Simulation summary

thallium scandium sulfide (TlSc₂S₃) (space group P3̄m1); r²SCAN+rVV10 (remark: with spin-orbit coupling); energy above competing phases 75 meV/atom
LiCuSiS₃ (space group P4₂/mnm); r²SCAN+rVV10; bulk modulus 37 GPa
Sr₃GeO₄(O₂) (space group Pbcn); r²SCAN; formation energy -2.52 eV per atom
intermetallic Na₂Pt₂In (space group P3̄m1); r²SCAN+rVV10; formation energy -0.31 eV per atom